Computed values

- Cu1 Ge1 P1 Te1 (R3m, No. 160): PBEsol (remark: without LO-TO splitting) highest optical phonon frequency at Γ 350 cm-1
- MoRhCu (Imm2): PET-OMat-S (machine-learned potential) bulk modulus B0 218 GPa
- C4 Ti3 Zr3 (C2, No. 5): PET-OMAD-S (machine-learned potential) heat of formation -0.7 eV atom⁻¹
- In1 P1 Pt5 (P4/mmm, No. 123): SCAN volume 15 Å3/atom